Crystal	Case	Theory	Remark	Result
zinc-blende SiC (3C, F-43m) with 3.12% B substitution on the C sublattice (1.5×10²¹ dopants/cm³)	periodic neutral impurities, r2SCAN lattice of the undoped host, spin-orbit coupling neglected	r2SCAN	not checked against measurements	shift on doping of the lowest level into which the valence band edge splits (minority spin) -0.453 eV; spectral weight of the lowest level into which the valence band edge splits (minority spin) 27 %; shift on doping of the second-lowest level into which the valence band edge splits (minority spin) 0.319 eV; spectral weight of the second-lowest level into which the valence band edge splits (minority spin) 72 %
heavily Al-doped 4H-SiC (P6_3mc) with 2.78% substitution on the C sublattice (1.3×10²¹ cm⁻³)	ordered neutral k-site dopants, 4 Si neighbors, undoped-host lattice (r2SCAN), site sym. 3m, w/o SOC	r2SCAN	not checked against measurements; another form is close in energy, and other methods may prefer it	shift on doping of the lowest level into which the valence band edge splits (majority spin) -0.174 eV; spectral weight of the lowest level into which the valence band edge splits (majority spin) 78 %; shift on doping of the second-lowest level into which the valence band edge splits (majority spin) 1.340 eV; spectral weight of the second-lowest level into which the valence band edge splits (majority spin) 15 %
In-site-doped In$_2$O$_3$ (Ia-3) with [Al]/([Al] + [In]) = 3.12% (9.5×10²⁰ cm⁻³)	ordered array of neutral impurities, 6 nearest-neighbor O, pure host's r2SCAN lattice, local symmetry -3, spin-orbit coupling neglected	HSE06 on r2SCAN geometries	not checked against measurements; another form is close in energy, and other methods may prefer it	shift on doping of the lowest level into which the valence band edge splits -0.229 eV; spectral weight of the lowest level into which the valence band edge splits 7 %; shift on doping of the second-lowest level into which the valence band edge splits 0.036 eV; spectral weight of the second-lowest level into which the valence band edge splits 88 %